DFT results

## alpha-F2Pb
r2SCAN meta-GGA results
computed energy band gap: 4.30 eV
experimental value: F2Pb (phase not stated): band gap = 5.8 eV (300 K)

## lithium titanium sulfide Li4TiS4 in No. 215
HSEsol results
computed energy band gap: 3.56 eV

## Rb2LiGaF6 in Fm-3m
evGW0 results
computed energy band gap: 11.67 eV

## lithium nitride LiN3 in No. 166
HSE06 hybrid DFT results
computed energy band gap: 4.98 eV